DFT results

An In atom (bonded to 5 O at 2.10 to 2.19 Å) in amorphous In-Zn oxide (In:Zn = 2:1) (defect-free, quenched sample 3) was studied in r2SCAN with semicore states (remark: such values missed their lab check, which had only other elements; a learned potential made the glass), where its quadrupole coupling C_Q of ¹¹⁵In equals -221 MHz.
Within HSE06 on r2SCAN geometries, an In atom (bonded to 6 O; 3.46 Å from the defect) at interstitial H (charge -1; as H on metal; nearest metals In at 1.9 Å, In at 2.0 Å, In at 2.6 Å, In at 3.2 Å and In at 3.5 Å) in amorphous In-Zn mixed oxide with a molar In-to-Zn ratio of 1:1 (remark: such values missed their lab check, which had only other elements; a learned potential made the glass; usually not the lowest form at this charge) is found to have a quadrupole coupling C_Q of ¹¹⁵In of 164 MHz.
Within DFT-r2SCAN, an In atom (bonded to 6 O; to 5 O without the defect; 2.97 Å from the defect) at an O vacancy (charge +2; the missing O was bonded to 3 In; nearest metals In at 2.1 Å, In at 2.3 Å, In at 2.4 Å, In at 3.0 Å and In at 3.2 Å) in amorphous oxide with a metal composition of In:Ga:Zn = 5:1:6 (remark: such values missed their lab check, which had only other elements; a learned potential made the glass) is found to have a quadrupole coupling C_Q of ¹¹⁵In of -328 MHz and a field-gradient asymmetry η of 0.71.
Within HSE06 on r2SCAN geometries, an In atom (neighbours O at 2.03, 2.14, 2.17, 2.21 and 2.61 Å; H at 1.85 Å; nearest metal In at 3.20 Å; 1.85 Å from the defect) at an O vacancy holding two H (charge 0; as two H on metals; the missing O was bonded to 3 Ga; nearest metals Ga at 1.6 Å, Ga at 2.1 Å, Ga at 2.4 Å, In at 3.3 Å and Ga at 3.4 Å) in amorphous In-Ga oxide (In:Ga = 1:1) (remark: such values missed their lab check, which had only other elements; a learned potential made the glass; includes a lasting rearrangement of the glass) is found to have a quadrupole coupling C_Q of ¹¹⁵In of -278 MHz and a field-gradient asymmetry η of 0.46.
An In atom (bonded to 5 O at 2.05 to 2.23 Å) in amorphous In-Zn mixed oxide with a molar In-to-Zn ratio of 1:2 (quenched structure 4, no defects) was studied in r2SCAN with semicore states (remark: such values missed their lab check, which had only other elements; a learned potential made the glass; the sign means little, as η is near 1), where its quadrupole coupling C_Q of ¹¹⁵In equals 249 MHz.
Within LAK on r2SCAN geometries, an In atom (bonded to 6 O; 2.71 Å from the defect) at interstitial H (charge +1; as a hydroxyl; nearest metals Ga at 2.5 Å, In at 2.7 Å, Zn at 2.8 Å, Ga at 3.1 Å and In at 3.1 Å) in amorphous oxide with a metal composition of In:Ga:Zn = 3:2:1 (remark: such values missed their lab check, which had only other elements; a learned potential made the glass; includes a lasting rearrangement of the glass) is found to have a quadrupole coupling C_Q of ¹¹⁵In of -198 MHz.
Within r2SCAN with semicore states, an In atom (bonded to 5 O at 2.05 to 2.28 Å) in amorphous oxide with a metal composition of In:Ga:Zn = 5:1:3 (quenched structure 6, no defects) (remark: such values missed their lab check, which had only other elements; a learned potential made the glass) is found to have a quadrupole coupling C_Q of ¹¹⁵In of -379 MHz.
Within HSE06 on r2SCAN geometries, an In atom (neighbours O at 2.13, 2.16, 2.19, 2.25 and 2.27 Å; H at 1.92 Å; nearest metal Zn at 3.20 Å; 1.92 Å from the defect) at an O vacancy holding two H (charge +2; as one H on metal and a hydroxyl; the missing O was bonded to 3 In and 1 Zn; nearest metals In at 2.1 Å, In at 2.1 Å, Zn at 2.5 Å, In at 2.6 Å and Zn at 3.2 Å) in amorphous oxide with a metal composition of In:Ga:Zn = 2:1:3 (remark: such values missed their lab check, which had only other elements; a learned potential made the glass) is found to have a quadrupole coupling C_Q of ¹¹⁵In of 208 MHz and a field-gradient asymmetry η of 0.21.
Within r2SCAN with semicore states, an In atom (bonded to 6 O at 2.05 to 2.47 Å) in amorphous In-Zn mixed oxide with a molar In-to-Zn ratio of 1:3 (quenched structure 5, no defects) (remark: such values missed their lab check, which had only other elements; a learned potential made the glass) is found to have a quadrupole coupling C_Q of ¹¹⁵In of -365 MHz.
An In atom (bonded to 6 O at 2.10 to 2.35 Å) in amorphous In-Ga-Zn oxide (In:Ga:Zn = 1:2:1) (defect-free, quenched sample 5) was studied in r2SCAN with semicore states (remark: such values missed their lab check, which had only other elements; a learned potential made the glass), where its quadrupole coupling C_Q of ¹¹⁵In equals -209 MHz.
An In atom (with a share of the trapped electrons; neighbours O at 2.06, 2.14, 2.15, 2.24 and 2.28 Å; nearest metal In at 3.04 Å; 2.02 Å from the defect) at an O vacancy (charge 0; the missing O was bonded to 4 In; nearest metals In at 1.9 Å, In at 2.0 Å, In at 2.4 Å, In at 2.5 Å and In at 3.6 Å) in amorphous In2O3 was studied in LAK on r2SCAN geometries (remark: such values missed their lab check, which had only other elements; a learned potential made the glass; it may ionize in a larger cell), where its quadrupole coupling C_Q of ¹¹⁵In equals -170 MHz and its field-gradient asymmetry η equals 0.42.
Within DFT-r2SCAN, an In atom (bonded to 5 O; 3.30 Å from the defect) at interstitial H (charge +1; as a hydroxyl; nearest metals Ga at 2.3 Å, In at 2.7 Å, Ga at 3.1 Å, In at 3.3 Å and Ga at 3.3 Å) in amorphous In-Ga oxide (In:Ga = 1:2) (remark: such values missed their lab check, which had only other elements; a learned potential made the glass) is found to have a quadrupole coupling C_Q of ¹¹⁵In of 238 MHz and a field-gradient asymmetry η of 0.56.
An In atom (bonded to 5 O; to 4 O without the defect; 3.97 Å from the defect) at an O vacancy with one H 4.4 Å away (charge +1; as H on metal; the missing O was bonded to 1 In and 2 Ga; the metals nearest to the vacant site are Ga at 2.1 Å, Ga at 2.5 Å, In at 2.7 Å, In at 3.1 Å and Ga at 3.2 Å) in amorphous In-Ga mixed oxide with a molar In-to-Ga ratio of 2:1 was studied in HSE06 on r2SCAN geometries (remark: such values missed their lab check, which had only other elements; a learned potential made the glass), where its quadrupole coupling C_Q of ¹¹⁵In equals -359 MHz.
An In atom (bonded to 6 O; 3.85 Å from the defect) (the higher in coupling of 2 such) at an O vacancy (charge +2; the missing O was bonded to 2 In and 1 Zn; nearest metals Zn at 1.7 Å, In at 2.5 Å, In at 2.6 Å, In at 3.4 Å and In at 3.5 Å) in amorphous oxide with a metal composition of In:Ga:Zn = 10:1:1 was studied in DFT-r2SCAN (remark: such values missed their lab check, which had only other elements; a learned potential made the glass), where its quadrupole coupling C_Q of ¹¹⁵In equals 213 MHz and its field-gradient asymmetry η equals 0.70.
An In atom (with a share of the trapped electrons; neighbours O at 2.13, 2.19, 2.21 and 2.24 Å; nearest metal In at 2.80 Å; 3.03 Å from the defect) at interstitial H (charge -1; as a hydroxyl; nearest metals Zn at 2.3 Å, In at 2.4 Å, In at 2.5 Å, In at 3.0 Å and In at 3.2 Å) in amorphous oxide with a metal composition of In:Ga:Zn = 3:1:1 was studied in HSE06 on r2SCAN geometries (remark: such values missed their lab check, which had only other elements; a learned potential made the glass; it may ionize in a larger cell; metals trap two of the electrons, and in HSE06 such forms are almost never as stable as charge +1), where its quadrupole coupling C_Q of ¹¹⁵In equals 296 MHz and its field-gradient asymmetry η equals 0.23.
Within LAK on r2SCAN geometries, an In atom (with a share of the trapped electrons; neighbours O at 2.12, 2.42 and 2.55 Å; H at 1.90 Å; nearest metal Ga at 2.74 Å; 1.69 Å from the defect) at an O vacancy with one H 2.4 Å away (charge -1; as H on metal; the missing O was bonded to 2 In, 1 Ga and 1 Zn; the metals nearest to the vacant site are In at 1.7 Å, Ga at 1.9 Å, Zn at 2.3 Å, In at 2.6 Å and Zn at 3.4 Å) in amorphous In-Ga-Zn oxide (In:Ga:Zn = 1:3:6) (remark: such values missed their lab check, which had only other elements; a learned potential made the glass; it may ionize in a larger cell; metals trap two of the electrons, and in HSE06 such forms are almost never as stable as charge +1; the sign means little, as η is near 1) is found to have a quadrupole coupling C_Q of ¹¹⁵In of -344 MHz and a field-gradient asymmetry η of 0.90.